scalar-relativistic r2SCAN gives the tellurium–iridium neutral-atom pair in isolation (lowest electronic state found, positive if the Ir end is positive) a dipole moment (1.5 Å apart) of -0.44 D, a dipole moment (1.6 Å apart) of -0.27 D, a dipole moment (1.8 Å apart) of -0.18 D, a dipole moment (2 Å apart) of 0.91 D and a dipole moment (2.2 Å apart) of 0.99 D.